Task: estimate the PBEsol ΔSCF on r²SCAN+rVV10 geometries result for an O atom (bonded to C and Si, and to Ti of the surface) of intact adsorbed SiMe3(OMe) on bare, unpassivated (101) surface of the anatase polymorph of TiO2 (coverage = 0.86/nm2) (remark: not checked against measurements).
Answer: core-level O 1s binding-energy shift (relative to O bonded to C and Si in gaseous SiMe3(OMe)) 0.46 eV

Q: What does r²SCAN+rVV10 give for the etch step *GaCl2 + Cl2(g) → *GaCl2-Cl + Cl (on 1 N), where Cl is shared with Ga (Cl2 splitting its Cl-Cl bond; once the site has reacted with 2 Cl2) on bare GaN(10-10) (0.99 nm² cell) (remark: the reference surface relaxed to a lower form; the saddle covers only a later part of the step; the site starts with other ligands than the equation's; charges from the smooth valence density)?
A: The Σq_Bader (gas-derived atoms, TS) is -0.59 e.